Crystal	Space group	Case	Functional	Remark	Result
wurtzite gallium mononitride	-	Ga-site Os ($\mathrm{Os_{Ga}}$), charge 0, spin 1/2, about Cs symmetry, nucleus: Ga with 4 N at 1.93 to 1.95 Å, 3.13 Å from the atom with the most spin, mean of 2 alike	DD-PBE0 on HSE06 geometries	the sign means little, as η is near 1	quadrupole coupling eQVzz/h of ⁶⁹Ga -6.12 MHz
β-Ga2O3	C2/m	Pt on Ga's site, charge 0, spin 1/2, on the Ga site with 6 O at a mean 2.00 Å, about C1 symmetry, nucleus: Ga with 6 O at 1.93 to 2.13 Å, 3.13 Å from the atom with the most spin	PBEsol on HSE06 geometries	-	quadrupole coupling eQVzz/h of ⁶⁹Ga 15.6 MHz; net spin on the atom (in its Voronoi cell) -0.001 electrons